PBEsol+SOC predicts that MgBeSnPbAs4 (I-4) (remark: doubtful: it includes the strain energy of another functional's geometry) has a mixing energy relative to MgBeSn2As4 and MgBePb2As4 in the I-4 structure of 5.382 meV/atom.